First-principles data

Crystal  Functional  Other spins edge below the valence band top [eV]  Other spins edge above the conduction band bottom [eV]
kagome-staircase Mn3V2O8  r2SCAN+U  0.29  0.09